[RPBE] NbWSe3Te (space group P3m1): N(E) within ~0.2 eV of E_F = 0.509 states/eV per atom
[revTPSS] Ta3VC4 (space group Pmmm), on the lattice of Ta3NbC4: N(E) within ~0.2 eV of E_F = 0.410 states/eV per atom
[DFT (r2SCAN)] SnWS4 (space group P2/m): N(E) within ~0.2 eV of E_F = 0.278 states/eV per atom
[DFT-PBE] ordered W0.5Mo0.5N (space group P-3m1), at 16 GPa: N(E) within ~0.2 eV of E_F = 0.425 states/eV per atom, average Fermi velocity = 7.594 10⁵ m/s
[PBE+D3(BJ)] ordered Hf0.5Ti0.5Te2 (space group P-3m1), -1% uniaxial strain along [11-20]: N(E) within ~0.2 eV of E_F = 0.396 states/eV per atom, E(ε) − E(0) = 0.644 meV per atom, axial stress under uniaxial loading (tensile positive) = -0.763 GPa
[DFT-PBEsol] SrCd2S3 (space group Cmmm): N(E) within ~0.2 eV of E_F = 0.150 states/eV per atom
[RPBE] HfWN2 (space group P-6m2), +3.38% shear strain between [0001] and [11-20]: N(E) within ~0.2 eV of E_F = 0.321 states/eV per atom, average Fermi velocity = 2.724 10⁵ m/s
[PBE+D3(BJ)] CuSnO2 (space group P4mm), on the lattice of CdSnO2: N(E) within ~0.2 eV of E_F = 0.531 states/eV per atom, average Fermi velocity = 2.691 10⁵ m/s
[DFT-PBE] B2 ScAl, +2.4% biaxial strain in the (001) plane: N(E) within ~0.2 eV of E_F = 0.445 states/eV per atom, average Fermi velocity = 4.537 10⁵ m/s, E(ε) − E(0) = 4.243 meV per atom, direction-averaged in-plane stress σ_ip (positive for tension) = 1.543 GPa
[SCAN] TaNb2VC2 (space group Cm), +3.6% uniaxial strain along [100], other dimensions held: N(E) within ~0.2 eV of E_F = 0.301 states/eV per atom
[DFT (r2SCAN)] rock-salt LaTe, -1.5% biaxial strain in the (110) plane: N(E) within ~0.2 eV of E_F = 0.659 states/eV per atom, average Fermi velocity = 6.711 10⁵ m/s, E(ε) − E(0) = 4.500 meV per atom, direction-averaged in-plane stress σ_ip (positive for tension) = -1.371 GPa
[DFT (LDA)] TaMoS2Se2 (space group P-6m2): N(E) within ~0.2 eV of E_F = 0.438 states/eV per atom